DFT results

DFT (PBEsol) predicts that (La, Ga) co-substituted perovskite CaTiO₃ (4 La on Ca sites and 4 Ga on Ti sites per 8 formula units) (1 SQS cell, stress = 0) (remark: not checked against measurements; the perovskite cell's tilts and polarity may come from its cation order) has an energy relative to 0.5 perovskite CaTiO3 + 0.5 perovskite LaGaO3 of 23.5 meV per formula unit.

r²SCAN-D4//PBE0-D3(BJ) gives the gas-phase reaction Zn(vinyl)2 → Zn(vinyl) + vinyl (remark: not checked against measurements) a bond dissociation enthalpy at 298 K of 318.6 kJ/mol.

BEEF-vdW on rescaled rev-vdW-DF2 geometries predicts that Ti in place of one Si atom 2.7 Å below the Si-terminated hexagonal MoSi2(10-11) surface (remark: the same calculation in rev-vdW-DF2 missed its lab check on pure metals) has a substitution energy (Ti taken from solid Ti, Si returned to solid Si) of 0.24 eV and a segregation energy (from the like site 4.5 Å deep, negative if this site is favored) of -0.32 eV.

RPBE predicts that a single Mo adatom on bare CoSi2(111), ending in a Si-Co-Si trilayer (remark: the same calculation in r2SCAN+rVV10 missed its lab check on metal adatoms) has an adsorption energy from the free atom (negative if bound) of -5.489 eV.

r²SCAN+rVV10 gives a shorted KNbO₃ FeCAP (P4mm phase, (001) orientation) with SrO-terminated SrMoO₃(001) on both sides (17-cation-layer film, NbO₂ termination, SrMoO₃ (cubic perovskite) strained to the film lattice, abrupt monodomain model) (remark: not checked against measurements) an out-of-plane strain in the film's middle (relative to the bulk at the same in-plane lattice) of -1.0 % and a mean out-of-plane polar cation-anion offset in the bulk of 0.14 Å.

r²SCAN molecular dynamics predicts that a recoiling N atom in hexagonal AlN (aluminium nitride) (P6₃mc) (hexagonal wurtzite lattice, struck atom bound to 4 aluminum atoms, cell of 192 atoms at 0 K, knocked in the [-0.37 1 -0.63 0.32] direction, 20° from heading straight for a bonded atom, initial line of flight missing the aluminum atom 1.8 Å ahead by 0.7 Å) (remark: not checked against measurements; from the kinematics of one head-on collision with a free atom) has a minimum Xe ion energy to give the threshold recoil (for any lasting damage) of 107 eV and a minimum electron energy to give the threshold recoil (for any lasting damage) of 200 keV.

HSE06 hybrid DFT predicts that Ta on Hf's site in monoclinic HfO2 (P21/c) (charge -1, spin 1, about C1 symmetry, nucleus: O with 3 Hf at 2.13 to 2.23 Å and 1 Ta at 2.21 Å, 2.21 Å from the atom with the most spin) has a net p spin on the atom (in its PAW sphere) of 0.012 electrons.

r2SCAN meta-GGA predicts that the 24 Ga atoms in a-InGaZnO₄ (low density, 5.24 g/cc) (sample 3, generated by quenching, no defect introduced) (remark: not checked against measurements; a learned potential made the glass) has a mean initial-state Ga 1s binding-energy shift (of the 21 bonded to 4 O, relative to the mean of all) of 0.02 eV and a mean initial-state Ga 1s binding-energy shift (of the 3 bonded to 5 O, relative to the mean of all) of -0.14 eV.